Task: estimate the r2SCAN result for KLiU2S5 (I4/mcm).
Answer: U spin moment magnitude (with SOC) 1.74 μB